| crystal | space group | case | method | remark | result |
|---|---|---|---|---|---|
| trigonal HfSiC2 | P3m1 | - | r2SCAN meta-GGA | doubtful | hole mass (harmonic mean over directions) 2.775 m_e |
| NaBaZrBiO6 | F-43m | +1% biaxial strain in the (001) plane, other dimensions held | DFT (PBEsol) | doubtful | hole mass (harmonic mean over directions) 1.464 m_e |
| Sc2InGaS6 | Cm | +2% biaxial strain in the (001) plane, other dimensions held | r2SCAN+rVV10 | - | hole mass (harmonic mean over directions) 0.748 m_e |
| cubic ZrPbO3 | Pm-3m | - | AM05 | doubtful | hole mass (harmonic mean over directions) 1.572 m_e |
| hexagonal ordered W0.5Mo0.5Te2 | P-6m2 | P = 1.5 GPa | r2SCAN+rVV10 | - | hole mass (harmonic mean over directions) 1.230 m_e |
| Y6ScInN8 | P2/m | +1% biaxial strain in the (001) plane | optB88-vdW | - | hole mass (harmonic mean over directions) 0.439 m_e; energy relative to the unstrained cell 3.251 meV/atom; mean in-plane stress, positive in tension 3.615 GPa |
| ScGe2SbTe5 | P3m1 | - | GLLB-SC | - | hole mass (harmonic mean over directions) 0.126 m_e |
| tetragonal HfGeSi2O8 | I-4m2 | - | r2SCAN meta-GGA | - | hole mass (harmonic mean over directions) 1.971 m_e |
| InF3 | Pm-3m | -3.6% biaxial strain in the (001) plane, other dimensions held | DFT (PBEsol) | doubtful | hole mass (harmonic mean over directions) 0.836 m_e |
| trigonal ordered Hg0.5Mg0.5S0.75Se0.25 | P3m1 | - | DFT (PBE) | - | hole mass (harmonic mean over directions) 0.239 m_e; shear modulus (Hill average) 16.55 GPa; Young's modulus (Hill average) 44.73 GPa; elastic constant C11 74.68 GPa; elastic constant C12 42.89 GPa |
| antifluorite K2Se | Fm-3m | +3% biaxial strain in the (001) plane | DFT-LDA | doubtful | hole mass (harmonic mean over directions) 2.792 m_e |
| defect chalcopyrite HgGa2Se4 | I-4 | +1.5% uniaxial strain along [001], other dimensions held | DFT-LDA | - | hole mass (harmonic mean over directions) 0.202 m_e |